First-principles data

Crystal	Method	Remark	ΔEel for the reaction [eV]	Free energy of reaction, ΔGr, at 200 °C and a partial pressure of 1 bar for each gas [eV]	Free energy of reaction, ΔGr, at 300 °C and a partial pressure of 1 bar for each gas [eV]	Free energy of reaction, ΔGr, at 400 °C and a partial pressure of 1 bar for each gas [eV]
reaction NiCp(NO)(g) + 2 SiH4(g) → NiSi2(s) + 1/2 CpH(g) + 5/4 C2H4(g) + NH3(g) + H2O(g)	rev-vdW-DF2	this method missed its lab check, putting depositions too far uphill	-4.68	-4.69	-4.81	-4.92